DFT results

A15 V3Au, +0.75% isotropic strain within the (111) plane by DFT-HSE06 -> density of states within about 0.2 eV of the Fermi level 0.598 states/eV per atom
MnFe2Ni in P4/mmm, +1.6% equibiaxial strain in (001), other strain components zero by HSE12s -> density of states within about 0.2 eV of the Fermi level 0.356 states/eV per atom, spin polarisation near the Fermi level -50.60 %, largest spin moment on one atom 3.682 μB
YCdAl4 in F-43m by mBEEF -> density of states within about 0.2 eV of the Fermi level 0.637 states/eV per atom
Ti2MnRu3 in P4/mmm, on the lattice of V2MnRu3 by DFT-r2SCAN -> density of states within about 0.2 eV of the Fermi level 0.641 states/eV per atom, spin polarisation near the Fermi level 64.22 %, largest spin moment on one atom 3.554 μB
Y2MnNi4Sb3 in P-4m2 by DFT (LDA) -> density of states within about 0.2 eV of the Fermi level 0.653 states/eV per atom, spin polarisation near the Fermi level -2.84 %, largest spin moment on one atom 3.202 μB
α-Ti in P63/mmc, -0.5% biaxial strain in the (11-20) plane by DFT-r2SCAN -> density of states within about 0.2 eV of the Fermi level 0.934 states/eV per atom, mean Fermi velocity 2.988 10⁵ m/s, energy relative to the unstrained cell 0.898 meV/atom, mean in-plane stress, positive in tension -0.966 GPa
MnP-type PdSi, under an applied pressure of 3 GPa by OFR2 -> density of states within about 0.2 eV of the Fermi level 0.235 states/eV per atom
Ta3Cd2 in I4/mmm by TM -> density of states within about 0.2 eV of the Fermi level 0.505 states/eV per atom
Ta3WCN2 in Imm2 by BEEF-vdW -> density of states within about 0.2 eV of the Fermi level 0.316 states/eV per atom
TiRh in P4/mmm, -1.5% axial strain in the [001] direction by TM (remark: doubtful: the average over energy may be far from the value at the Fermi level itself, and can even change the other way) -> density of states within about 0.2 eV of the Fermi level 1.249 states/eV per atom
Sr2HfSnSe6 in P4mm by DFT-HSE06 -> density of states within about 0.2 eV of the Fermi level 0.268 states/eV per atom
SrLa2Ag3Au3 in P-62m by vdW-DF3-opt1 -> density of states within about 0.2 eV of the Fermi level 0.685 states/eV per atom
Mg2TaPt4Si3 in P-4m2 by DFT-r2SCAN (remark: doubtful) -> density of states within about 0.2 eV of the Fermi level 0.316 states/eV per atom
RhCu7 in Fm-3m, +1% isotropic strain within the (001) plane by DFT-PBEsol -> density of states within about 0.2 eV of the Fermi level 0.455 states/eV per atom, energy relative to the unstrained cell 0.896 meV/atom, mean in-plane stress, positive in tension 1.331 GPa
FeCo4Ni2Pd in Pm by DFT-PBEsol -> density of states within about 0.2 eV of the Fermi level 1.034 states/eV per atom, spin polarisation near the Fermi level -70.31 %, largest spin moment on one atom 2.606 μB
Y4SeO2 in R-3m by optB88-vdW -> density of states within about 0.2 eV of the Fermi level 0.506 states/eV per atom
CoNi4Cu3 in P2/m by PBEsol+SOC -> density of states within about 0.2 eV of the Fermi level 1.143 states/eV per atom, largest spin moment on one atom 1.689 μB, largest orbital moment on one atom, in size 0.090 μB
Ba2MnSO6 in P4/mmm by DFT-PBEsol (remark: not the ground state) -> density of states within about 0.2 eV of the Fermi level 0.124 states/eV per atom, spin polarisation near the Fermi level 21.34 %, largest spin moment on one atom 3.087 μB
Cu6SiGe in Pmm2, -2% uniaxial strain along [100] by optB88-vdW -> density of states within about 0.2 eV of the Fermi level 0.268 states/eV per atom
TiMo2Se6 in P3m1 by GFN1-xTB (tight binding) (remark: doubtful: it relaxed to a cell whose proportions differ from the given one's by over 8%) -> density of states within about 0.2 eV of the Fermi level 0.523 states/eV per atom
Ti6GeSb in Pm-3 by DFT-HSE06 -> density of states within about 0.2 eV of the Fermi level 1.172 states/eV per atom
W2CoPtSi2 in R-3m by r²SCAN+rVV10 -> density of states within about 0.2 eV of the Fermi level 0.742 states/eV per atom
CrIr3 in Pm-3m by r²SCAN+SOC -> density of states within about 0.2 eV of the Fermi level 0.691 states/eV per atom, largest spin moment on one atom 2.497 μB, largest orbital moment on one atom, in size 0.093 μB
Al2V3Mo2 in R-3m by DFT-r2SCAN -> density of states within about 0.2 eV of the Fermi level 0.670 states/eV per atom